{"compound": "orthorhombic Mg5TaPt6 intermetallic", "space_group": "Cmmm, No. 65", "method": "r2SCAN meta-GGA", "L* value": 83, "CIELAB a*": -2, "b* value": 4, "C*_ab": 4}
{"compound": "Sc2Zn6Si3", "space_group": "P-62m", "method": "r2SCAN meta-GGA", "L* value": 81, "CIELAB a*": -4, "b* value": 1, "C*_ab": 4}
{"compound": "orthorhombic Y3Zn intermetallic", "space_group": "Immm, No. 71", "method": "r2SCAN meta-GGA", "L* value": 76, "CIELAB a*": 1, "b* value": -3, "C*_ab": 3}
{"compound": "monoclinic Y2Au2Zn3 intermetallic", "space_group": "C2/m, No. 12", "method": "r2SCAN meta-GGA", "L* value": 81, "CIELAB a*": 3, "b* value": 7, "C*_ab": 7}